First-principles data

| formula | symmetry | functional | result |
|---|---|---|---|
| RhPt3Zn4 | P4/mmm | r²SCAN | stiffness coefficient c11 311 GPa; stiffness coefficient c12 107 GPa; stiffness coefficient c13 175 GPa; stiffness coefficient c33 250 GPa; stiffness coefficient c44 100 GPa; stiffness coefficient c66 18.4 GPa |
| MgZrO3 | R-3 | r²SCAN | G-modulus 77.1 GPa; modulus of elasticity in tension 198 GPa; Poisson's ratio 0.29; mass density 4.68 g/cm3; bulk modulus 153 GPa; universal anisotropic index 0.36 |
| Y3Pd7P4 | C2/m | r²SCAN | unscreened plasma energy of the conduction electrons 2.59 eV; smallest principal Drude plasma energy ħω_p 2.15 eV; lowest volume plasmon energy Ep 16.10 eV; solar-weighted absorptance of an optically thick sample 51 %; visible light transmittance of a 10 nm film 31 %; hyperbolic spectral bandwidth Δ(ħω) 0.00 eV |
| BaCd2S3 | Cmc21 | r²SCAN+rVV10 | ΔE(VB1–VB2) 0.23 eV |